{"formula": "intermetallic Mg2Ag5Cd", "sg": "C2/m, no. 12", "xc": "r2SCAN+rVV10", "average volume per atom [Å³/atom]": 18}
{"formula": "Fe(CH6N4S)2(SCN)2", "sg": "P-1, no. 2", "xc": "DFT-HSE06", "calculated band gap [eV]": 3.9}
{"formula": "ZnIn2SnO6 (zinc indium tin oxide)", "sg": "Ibca, no. 73", "xc": "r2SCAN+rVV10", "ΔHf [eV per atom]": -1.8}
{"formula": "Sc4AsS3", "sg": "I4/mmm", "case": "(001) surface", "xc": "DFT-r2SCAN", "remark": "on the ScS side of (001), next to Sc", "r²SCAN barrier height Eb for dissociative chemisorption of gaseous H2 [eV]": 0.89, "r2SCAN activation energy for dissociation of adsorbed H2 [eV]": 1.01, "energy of the H2 dissociation transition state with the r2SCAN functional [eV]": 0.89, "adsorption energy ΔE_ads of H2 dissociated into neighboring fragments, calculated with r2SCAN [eV]": 0.48}
{"formula": "Al2Se3 (aluminum selenide)", "sg": "Cc, no. 9", "xc": "DFT-r2SCAN", "ΔHf [eV per atom]": -1.0, "experiment": "formation enthalpy -566.9 kJ/mol (monoclinic, 298.15 K)"}
{"formula": "intermetallic NiZnGa4 (100) surface", "sg": "I4/mcm, no. 140", "case": "no spin", "xc": "RPBE", "vacuum work function [eV]": 4.1}
{"formula": "intermetallic Mn3Co4Ga", "sg": "Imm2, no. 44", "xc": "DFT-r2SCAN", "theoretical density [g/cc]": 7.99, "signed distance to the hull of all other phases (positive above) [meV atom⁻¹]": 87, "crystal binding energy relative to isolated atoms [eV per atom]": 4.05, "DOS at the Fermi level [per eV per atom]": 0.49}
{"formula": "SiTeS", "sg": "P21/c, no. 14", "xc": "DD-r2SCANH with spin-orbit coupling", "calculated band gap [eV]": 2.6}
{"formula": "Y2HfN3 (yttrium hafnium nitride)", "sg": "Immm, no. 71", "xc": "DFT-r2SCAN", "modulus of rigidity [GPa]": 152, "Young's modulus [GPa]": 364}
{"formula": "SrRh4Sb12 (strontium rhodium antimonide)", "sg": "Im-3, no. 204", "xc": "DFT-r2SCAN", "magnetic moment per atom [μB/atom]": 0.0}
{"formula": "Ca3Tl2Ge3", "sg": "Pnma", "xc": "DFT-r2SCAN", "average volume per atom [Å³/atom]": 26}
{"formula": "intermetallic IrAl2 (210) surface", "sg": "Pnma, no. 62", "xc": "DFT-r2SCAN", "vacuum work function [eV]": 4.6}
{"formula": "RaTiO3 (radium titanium oxide)", "sg": "R3m, no. 160", "xc": "DFT-HSE06", "average volume per atom [Å³/atom]": 14}
{"formula": "RbCuMnSe2 (rubidium copper manganese selenide)", "sg": "I-4m2, no. 119", "xc": "r2SCAN+rVV10", "magnetic moment per atom [μB/atom]": 0.0}
{"formula": "intermetallic Ni3Cu7", "sg": "C2/m, no. 12", "xc": "a calculation of the electrons' pair interaction (RPA screening on LDA's bands, with Morel-Anderson retardation)", "Coulomb pseudopotential μ* for a phonon energy of 25 meV": 0.07}
{"formula": "MnP-type NiSi", "sg": "Pnma, no. 62", "case": "interstitial Al atom (Al_i)", "xc": "DFT-r2SCAN", "remark": "with one Ni atom pushed out of its site", "voltage on addition of one Al atom [V]": -0.65, "relaxation volume Ω_rel of an interstitial aluminum atom [Å3]": 20.2}
{"formula": "intermetallic CuBi", "sg": "Pmma, no. 51", "xc": "r2SCAN+rVV10", "theoretical density [g/cc]": 10.45, "signed distance to the hull of all other phases (positive above) [meV atom⁻¹]": 78, "crystal binding energy relative to isolated atoms [eV per atom]": 3.26, "DOS at the Fermi level [per eV per atom]": 0.29}
{"formula": "PbLa5Te4 (lead lanthanum telluride)", "sg": "I4/m, no. 87", "case": "(110) face", "xc": "r2SCAN+rVV10", "vacuum work function [eV]": 2.6}
{"formula": "Y5Sb3 (yttrium antimonide)", "sg": "P63/mcm, no. 193", "xc": "DFT-r2SCAN", "theoretical density [g/cc]": 6.08, "signed distance to the hull of all other phases (positive above) [meV atom⁻¹]": -17, "crystal binding energy relative to isolated atoms [eV per atom]": 4.62, "DOS at the Fermi level [per eV per atom]": 0.61}
{"formula": "Sr3In2(AsO4)4", "sg": "P21/c, no. 14", "case": "neutral O monovacancy (V_O)", "xc": "DFT-HSE06", "change in total supercell magnetisation on introducing a vacancy [μB]": 0.00}
{"formula": "HgCd3S4 (mercury cadmium sulfide)", "sg": "P-43m, no. 215", "case": "(100) face", "xc": "DFT-r2SCAN", "remark": "on (100), next to Cd and S", "r²SCAN barrier height Eb for dissociative chemisorption of gaseous H2 [eV]": 0.888, "adsorption energy ΔE_ads of H2 dissociated into neighboring fragments, calculated with r2SCAN [eV]": 0.37, "energy of the H2 dissociation transition state with the r2SCAN functional [eV]": 0.89}
{"formula": "SrNb2O4 (strontium niobium oxide)", "sg": "Pbcm, no. 57", "xc": "DFT-HSE06", "average volume per atom [Å³/atom]": 13}
{"formula": "Cu4TiTe4 (copper titanium telluride)", "sg": "I-42m, no. 121", "xc": "r2SCAN+rVV10", "incompressibility [GPa]": 62}
{"formula": "CsCrO3Cl", "sg": "Pnma, no. 62", "xc": "r2SCAN+rVV10", "magnetic moment per atom [μB/atom]": 0.0}
{"formula": "HfTaMn", "sg": "I4mm", "xc": "DFT-r2SCAN", "magnetic moment per atom [μB/atom]": 0.0}
{"formula": "LaAuZnAs2 (lanthanum gold zinc arsenide)", "sg": "P3m1, no. 156", "xc": "r2SCAN+rVV10, harmonic", "minimum optical phonon frequency at q = 0 (r2SCAN, imaginary given as negative) [cm-1]": 45, "highest zone-centre mode frequency from r²SCAN, neglecting LO–TO splitting [cm-1]": 188, "lowest cell-doubling phonon frequency (r2SCAN, negative if imaginary) [cm-1]": -24, "r2SCAN most negative phonon frequency (0 if no imaginary modes) [cm-1]": -24, "r²SCAN maximum phonon frequency ω_max [cm-1]": 225}
{"formula": "RbTlSe3 (rubidium thallium selenide)", "sg": "Cmc21, no. 36", "xc": "DFT-r2SCAN", "ΔHf [eV per atom]": -0.6}
{"formula": "intermetallic Ta5W (310) surface", "sg": "C2/m, no. 12", "xc": "r2SCAN+rVV10", "vacuum work function [eV]": 4.9}
{"formula": "HgHfS2 (mercury hafnium sulfide)", "sg": "P2/m, no. 10", "xc": "DFT-HSE06", "calculated band gap [eV]": 0.0}
{"formula": "SrZnAsF (101) surface", "sg": "P4/nmm, no. 129", "xc": "DFT-r2SCAN", "surface energy [J/m2]": 0.7}
{"formula": "AgHgPO4", "sg": "Fdd2, no. 43", "case": "Tl substituting for Hg (Tl_Hg)", "xc": "the study of a defect (r2SCAN, against HSE06's band edges)", "formation energy of the defect with the Fermi level at mid-gap, under growth conditions that favour it [eV]": 0.63}
{"formula": "Nd2Zr2O7", "sg": "Fd-3m", "case": "(111) surface", "xc": "DFT-r2SCAN", "surface energy [J/m2]": 1.1}